DFT results

crystal	symmetry	functional	remark	total magnetic moment per atom [μ_B/atom]	expt.
Ag₇NO₁₁	Fmm2	DFT (r2SCAN)	-	0.00	-
Cr₂NbO₈Ti	Imm2	PBE+U	-	0.42	-
PdCl2	R3m	DFT-PBE	-	0.00	-
AlKTe₂	Pna2₁	HSEsol	-	0.00	-
calcium metal	Pm-3n	DFT (r2SCAN)	-	0.00	-
CrF₄Tl	P4/mbm	r2SCAN+U	-	0.00	-
CsLa3O5	R3m	r2SCAN+rVV10	-	0.00	-
C₂N₂S	Pmn2₁	r2SCAN+D4	-	0.00	-
Ba₃BeCl₁₈Zr₆	R-3c	r2SCAN+rVV10	-	0.00	-
F₅Mn₂	P-1	r2SCAN+U+rVV10	-	0.00	-
K3AgO2	P42/mcm	hybrid DFT (HSE06)	-	0.00	-
TbCuSi	P63/mmc	DFT (r2SCAN)	4f moments left out	0.00	TbCuSi (AlB2 type, P6/mmm): saturation moment per atom = 2.43 μB